Ga2Te3 (space group Cc, No. 9), Te self-interstitial (Te(i))
functional: DFT-HSE06
(2+/0) thermodynamic transition level above the valence band edge: 0.15 eV
(2+/0) thermodynamic transition level below the conduction band edge: 1.20 eV

monoclinic Bi4Ti3O12, H interstitial (H(i))
functional: DFT-HSE06
(1+/0) thermodynamic transition level above the valence band edge: 3.01 eV
(1+/0) thermodynamic transition level below the conduction band edge: 0.82 eV
(0/1-) thermodynamic transition level above the valence band edge: 3.56 eV
(0/1-) thermodynamic transition level below the conduction band edge: 0.28 eV

Zn3Te2Se (space group Cc, No. 9), H interstitial (H(i))
functional: DD-RSH-CAM
(1+/1-) thermodynamic transition level above the valence band edge: 1.35 eV
(1+/1-) thermodynamic transition level below the conduction band edge: 1.38 eV

Ag2InAlO4 (space group P-3m1, No. 164), N-for-O substitution (NO), 2d position, fractional coordinates 1/3, 2/3, 0.09
functional: r2SCAN with HSE06 band edges
remark: further charges may be stable
(0/1-) thermodynamic transition level above the valence band edge: 0.81 eV
(0/1-) thermodynamic transition level below the conduction band edge: 1.24 eV

wurtzite AlN (space group P63mc), Be on Al's site
functional: DFT-HSE06
(0/1-) thermodynamic transition level above the valence band edge: 1.01 eV
(0/1-) thermodynamic transition level below the conduction band edge: 4.58 eV

Ge3O4 (space group P42/mbc, No. 135), O vacancy (VO), 8g site at (0.33, 0.83, 0.25)
functional: DD-RSH-CAM
remark: further charges may be stable
(2+/1+) thermodynamic transition level above the valence band edge: 1.21 eV
(2+/1+) thermodynamic transition level below the conduction band edge: 2.66 eV
(1+/0) thermodynamic transition level above the valence band edge: 1.86 eV
(1+/0) thermodynamic transition level below the conduction band edge: 2.01 eV
(0/1-) thermodynamic transition level above the valence band edge: 2.67 eV
(0/1-) thermodynamic transition level below the conduction band edge: 1.20 eV

Y3InO6 (space group R-3, No. 148), N-for-O substitution (NO), Wyckoff site 18f, x = 0.03, y = 0.21, z = 0.4
functional: DFT-HSE06
(2+/0) thermodynamic transition level above the valence band edge: 1.54 eV
(2+/0) thermodynamic transition level below the conduction band edge: 3.67 eV
(0/1-) thermodynamic transition level above the valence band edge: 2.27 eV
(0/1-) thermodynamic transition level below the conduction band edge: 2.93 eV

SrBe3O4 (space group P-62c), Sr vacancy
functional: r2SCAN with HSE06 band edges
remark: further charges may be stable
(1-/2-) thermodynamic transition level above the valence band edge: 2.08 eV
(1-/2-) thermodynamic transition level below the conduction band edge: 3.64 eV

AcSF (space group P4/nmm, No. 129), F self-interstitial (F(i))
functional: r2SCAN with HSE06 band edges
(1+/1-) thermodynamic transition level above the valence band edge: 1.54 eV
(1+/1-) thermodynamic transition level below the conduction band edge: 1.38 eV

BaCl2·H2O (space group Pnma), Cl vacancy, site 4c at 0.4 0.25 0.38
functional: DFT-HSE06
(1+/0) thermodynamic transition level above the valence band edge: 5.33 eV
(1+/0) thermodynamic transition level below the conduction band edge: 1.29 eV
(0/1-) thermodynamic transition level above the valence band edge: 5.97 eV
(0/1-) thermodynamic transition level below the conduction band edge: 0.65 eV

BaGa4O7 (space group Pmn21), N on O's site, site 4b at 0.23 0.85 0.36
functional: DFT-HSE06
(1+/0) thermodynamic transition level above the valence band edge: 1.03 eV
(1+/0) thermodynamic transition level below the conduction band edge: 3.55 eV
(0/1-) thermodynamic transition level above the valence band edge: 2.06 eV
(0/1-) thermodynamic transition level below the conduction band edge: 2.52 eV

Hg2BeTe3 (space group Cmc21, No. 36), Hg self-interstitial (Hg(i))
functional: DD-RSH-CAM
(2+/1+) thermodynamic transition level above the valence band edge: 0.35 eV
(2+/1+) thermodynamic transition level below the conduction band edge: 1.09 eV
(1+/0) thermodynamic transition level above the valence band edge: 0.65 eV
(1+/0) thermodynamic transition level below the conduction band edge: 0.79 eV

Hg3CdS4 (space group Pmn21, No. 31), S self-interstitial (S(i))
functional: DFT-HSE06
remark: further charges may be stable
(4+/2+) thermodynamic transition level above the valence band edge: 0.09 eV
(4+/2+) thermodynamic transition level below the conduction band edge: 0.80 eV
(2+/0) thermodynamic transition level above the valence band edge: 0.60 eV
(2+/0) thermodynamic transition level below the conduction band edge: 0.29 eV

stannite-type Cu2MgSnS4, Sn on the Mg site (SnMg)
functional: DFT-HSE06
remark: further charges may be stable
(2+/1+) thermodynamic transition level above the valence band edge: 0.48 eV
(2+/1+) thermodynamic transition level below the conduction band edge: 1.00 eV
(1+/0) thermodynamic transition level above the valence band edge: 0.69 eV
(1+/0) thermodynamic transition level below the conduction band edge: 0.79 eV

BaAs2 (space group Pc, No. 7), Sn-for-As substitution (SnAs), Wyckoff site 2a, x = 0.9, y = 0.35, z = 0.71
functional: DD-RSH-CAM
(1+/0) thermodynamic transition level above the valence band edge: 0.26 eV
(1+/0) thermodynamic transition level below the conduction band edge: 0.53 eV
(0/1-) thermodynamic transition level above the valence band edge: 0.41 eV
(0/1-) thermodynamic transition level below the conduction band edge: 0.38 eV

Sr9Cu2Zn4O14 (space group C2/m), Mg on Cu's site
functional: DFT-HSE06
remark: further charges may be stable
(1+/1-) thermodynamic transition level above the valence band edge: 3.58 eV
(1+/1-) thermodynamic transition level below the conduction band edge: 0.05 eV